Within optB88-vdW//rev-vdW-DF2, CH3CH2CH2CH3 on Rh(111) (remark: the same calculation in rev-vdW-DF2 missed its lab check on binding energies) is found to have a free energy of adsorption with harmonic vibrational contributions at 200 °C and 10 Pa of 0.45 eV, a free energy of adsorption with harmonic vibrational contributions at 300 °C and 10 Pa of 0.68 eV and a free energy of adsorption with harmonic vibrational contributions at 400 °C and 10 Pa of 0.91 eV.
Within r2SCAN+rVV10//rev-vdW-DF2, HN(CH3)2 on Co(0001) (remark: the same calculation in rev-vdW-DF2 missed its lab check on binding energies) is found to have a free energy of adsorption with harmonic vibrational contributions at 200 °C and 10 Pa of 0.05 eV, a free energy of adsorption with harmonic vibrational contributions at 300 °C and 10 Pa of 0.30 eV and a free energy of adsorption with harmonic vibrational contributions at 400 °C and 10 Pa of 0.55 eV.
Within r2SCAN+rVV10//rev-vdW-DF2, SiH2Cl2 adsorbed on Co/Si-terminated CoSi2(110) (remark: the same calculation in rev-vdW-DF2 missed its lab check on binding energies; some starts fell apart, so it may be short-lived) is found to have a free energy of adsorption with harmonic vibrational contributions at 200 °C and 10 Pa of 0.71 eV, a free energy of adsorption with harmonic vibrational contributions at 300 °C and 10 Pa of 0.94 eV and a free energy of adsorption with harmonic vibrational contributions at 400 °C and 10 Pa of 1.17 eV.
Within r2SCAN+rVV10//rev-vdW-DF2, MoO2 on Si-terminated tetragonal MoSi2(112) (remark: the same calculation in rev-vdW-DF2 missed its lab check on binding energies) is found to have a free energy of adsorption with harmonic vibrational contributions at 200 °C and 10 Pa of -5.03 eV, a free energy of adsorption with harmonic vibrational contributions at 300 °C and 10 Pa of -4.74 eV and a free energy of adsorption with harmonic vibrational contributions at 400 °C and 10 Pa of -4.45 eV.
Al(N(CH3)2)F2* on Al-terminated Al3Ta(110) was studied in rev-vdW-DF2 (remark: this method missed its lab check on binding energies), where its free energy of adsorption with harmonic vibrational contributions at 200 °C and 10 Pa equals -1.32 eV, its free energy of adsorption with harmonic vibrational contributions at 300 °C and 10 Pa equals -1.03 eV and its free energy of adsorption with harmonic vibrational contributions at 400 °C and 10 Pa equals -0.75 eV.
Mo(111) slab with adsorbed atomic Cl was studied in RPBE//rev-vdW-DF2 (remark: the same calculation in rev-vdW-DF2 missed its lab check on binding energies), where its free energy of adsorption with harmonic vibrational contributions at 200 °C and 10 Pa equals -2.94 eV, its free energy of adsorption with harmonic vibrational contributions at 300 °C and 10 Pa equals -2.75 eV and its free energy of adsorption with harmonic vibrational contributions at 400 °C and 10 Pa equals -2.55 eV.
Within optB88-vdW//rev-vdW-DF2, cyclo[CH2CH2CH2CH2CH2CH2]* on Cu(111) (remark: the same calculation in rev-vdW-DF2 missed its lab check on binding energies) is found to have a free energy of adsorption with harmonic vibrational contributions at 200 °C and 10 Pa of 0.45 eV, a free energy of adsorption with harmonic vibrational contributions at 300 °C and 10 Pa of 0.67 eV and a free energy of adsorption with harmonic vibrational contributions at 400 °C and 10 Pa of 0.88 eV.
Within optB88-vdW//rev-vdW-DF2, adsorbed AlF on Al-terminated Al3Ti(110) (remark: the same calculation in rev-vdW-DF2 missed its lab check on binding energies) is found to have a free energy of adsorption with harmonic vibrational contributions at 200 °C and 10 Pa of -0.64 eV, a free energy of adsorption with harmonic vibrational contributions at 300 °C and 10 Pa of -0.41 eV and a free energy of adsorption with harmonic vibrational contributions at 400 °C and 10 Pa of -0.19 eV.
the Si-terminated C49-TiSi2(021) slab (cell edges a < c < b) with adsorbed SiFI3 was studied in rev-vdW-DF2 (remark: this method missed its lab check on binding energies; some starts fell apart, so it may be short-lived), where its free energy of adsorption with harmonic vibrational contributions at 200 °C and 10 Pa equals 0.78 eV, its free energy of adsorption with harmonic vibrational contributions at 300 °C and 10 Pa equals 1.05 eV and its free energy of adsorption with harmonic vibrational contributions at 400 °C and 10 Pa equals 1.31 eV.
CH2CO adsorbed at the Si-terminated (011) face of MnP-structured RhSi, with axes b < a < c was studied in RPBE//rev-vdW-DF2 (remark: the same calculation in rev-vdW-DF2 missed its lab check on binding energies), where its free energy of adsorption with harmonic vibrational contributions at 200 °C and 10 Pa equals 0.54 eV, its free energy of adsorption with harmonic vibrational contributions at 300 °C and 10 Pa equals 0.82 eV and its free energy of adsorption with harmonic vibrational contributions at 400 °C and 10 Pa equals 1.10 eV.
Within optB88-vdW//rev-vdW-DF2, Al(EtCp) adsorbed on Al-terminated RuAl(100) (remark: the same calculation in rev-vdW-DF2 missed its lab check on binding energies) is found to have a free energy of adsorption with harmonic vibrational contributions at 200 °C and 10 Pa of 0.35 eV, a free energy of adsorption with harmonic vibrational contributions at 300 °C and 10 Pa of 0.63 eV and a free energy of adsorption with harmonic vibrational contributions at 400 °C and 10 Pa of 0.90 eV.
Within r2SCAN+rVV10//rev-vdW-DF2, NO adsorbed on Co/Si-terminated CoSi(100) (remark: the same calculation in rev-vdW-DF2 missed its lab check on binding energies; the slab's lower magnetic state isn't used) is found to have a free energy of adsorption with harmonic vibrational contributions at 200 °C and 10 Pa of -1.34 eV, a free energy of adsorption with harmonic vibrational contributions at 300 °C and 10 Pa of -1.10 eV and a free energy of adsorption with harmonic vibrational contributions at 400 °C and 10 Pa of -0.87 eV.
BH3 on Ru(10-11) was studied in rev-vdW-DF2 (remark: this method missed its lab check on binding energies), where its free energy of adsorption with harmonic vibrational contributions at 200 °C and 10 Pa equals -1.84 eV, its free energy of adsorption with harmonic vibrational contributions at 300 °C and 10 Pa equals -1.59 eV and its free energy of adsorption with harmonic vibrational contributions at 400 °C and 10 Pa equals -1.34 eV.
Within optB88-vdW//rev-vdW-DF2, HCl(ads) on Al-terminated CuAl2(001), θ phase (remark: the same calculation in rev-vdW-DF2 missed its lab check on binding energies; some starts fell apart, so it may be short-lived) is found to have a free energy of adsorption with harmonic vibrational contributions at 200 °C and 10 Pa of 0.71 eV, a free energy of adsorption with harmonic vibrational contributions at 300 °C and 10 Pa of 0.90 eV and a free energy of adsorption with harmonic vibrational contributions at 400 °C and 10 Pa of 1.10 eV.
SiH2F2 adsorbed on Si-terminated Mo3Si(110) was studied in RPBE//rev-vdW-DF2 (remark: the same calculation in rev-vdW-DF2 missed its lab check on binding energies), where its free energy of adsorption with harmonic vibrational contributions at 200 °C and 10 Pa equals 0.41 eV, its free energy of adsorption with harmonic vibrational contributions at 300 °C and 10 Pa equals 0.68 eV and its free energy of adsorption with harmonic vibrational contributions at 400 °C and 10 Pa equals 0.94 eV.
SiI2 adsorbed on Ni/Si-terminated NiSi(010) (axes b < a < c) was studied in optB88-vdW//rev-vdW-DF2 (remark: the same calculation in rev-vdW-DF2 missed its lab check on binding energies), where its free energy of adsorption with harmonic vibrational contributions at 200 °C and 10 Pa equals -1.66 eV, its free energy of adsorption with harmonic vibrational contributions at 300 °C and 10 Pa equals -1.39 eV and its free energy of adsorption with harmonic vibrational contributions at 400 °C and 10 Pa equals -1.12 eV.